Formula, Space group, Theory, Surface energy per unit area [J m-2]
Hf2GeO6(1 0 0) surface, P42/mnm, DFT (r2SCAN), 1.35